DFT results

HSE06 predicts that Al on Mg's site next to interstitial H in MgO (Fm-3m) (charge +1, spin 1/2, about Cs symmetry, nucleus: O with 1 H at 1.97 Å and 6 Mg at 2.06 to 2.18 Å, 1.97 Å from the atom with the most spin) (remark: this charge is never the stable one) has a smallest-magnitude principal value of the ¹⁷O hyperfine tensor of -52.0 MHz, a ¹⁷O principal hyperfine coupling constant (middle by magnitude) of -52.0 MHz, a largest-magnitude principal value of the ¹⁷O hyperfine tensor of -102 MHz and a core contribution to the ¹⁷O Fermi contact term of 13.0 MHz.